| Compound | Space group | Case | Theory | Remark | Mean electron mass [m_e] | lab value |
|---|---|---|---|---|---|---|
| C5FeO5 | C2/c | 3 GPa | rVV10 | doubtful: two programs disagree under rVV10 | 4.45 | - |
| MnCuO2 | P-1 | uniaxial [100] strain of +2% | DFT (PBEsol) | - | 0.87 | - |
| La2TaNbO8 | C2 | -1.6% biaxial strain in the (100) plane | HSE06 hybrid DFT | doubtful | 1.15 | - |
| t-VLaO4 | - | uniaxial [100] strain of +1% | DFT (PBEsol) | - | 1.19 | - |
| SnMg2SiN4 | I-42m | - | PBEsol+D3 | - | 0.24 | - |
| Ga5In3Se5S3 | P3m1 | 0.5 GPa | rev-vdW-DF2 | - | 0.10 | - |
| C10H10I2CdN6O2 | P-1 | - | HSE06+D3(BJ) | doubtful | 4.12 | - |
| beta-SnS | - | - | optB88-vdW | - | 0.22 | SnS (orthorhombic, Pnma): electron mass 0.45 m_e (density-of-states) |
| Sn4H6Cl10Si4 | P-1 | - | r²SCAN+D3(BJ) | - | 1.11 | - |
| Sn4GeSe5 | I4 | - | MS2 | - | 0.16 | - |
| ScCdPS | R3m | - | DFT-LDA | - | 0.24 | - |
| TlInCl6 | C2 | -3.6% biaxial strain in the (001) plane | rev-vdW-DF2 | - | 0.64 | - |
| Au2SiSe3 | Cmc21 | using the Ag2SiSe3 cell parameters | DFT (PBEsol) | - | 0.38 | - |
| GeF4 | C2/c | +2% biaxial strain parallel to (010) | rVV10 | - | 0.72 | - |
| Hg2Mg3SeTe4 | R3m | - | r2SCAN meta-GGA | - | 0.09 | - |
| K2Sb2SSe3 | P1 | 2 GPa | HSE06 hybrid DFT | - | 0.35 | - |
| InScY2Na4S8 | C2/m | - | DFT (PBEsol) | - | 0.28 | - |
| La2AlInO6 | R-3 | - | r2SCAN meta-GGA | - | 0.94 | - |
| wadsleyite (Mg2SiO4) | Imma | +1.2% biaxial strain in the (001) plane | DFT (PBEsol) | - | 0.38 | - |
| C34H16 | P21/c | - | r²SCAN+D3(BJ) | - | 1.29 | - |
| AgGaCl3Br | P1 | - | PBEsol+D3(BJ) | - | 0.45 | - |
| C6H5NO3 | P21/m | 1 GPa | r²SCAN+D3(BJ) | - | 1.95 | - |
| NbOI2 | C2/m | - | DFT-LDA | doubtful | 0.41 | - |
| KLuO2 | P63/mmc | - | OFR2 | - | 0.40 | - |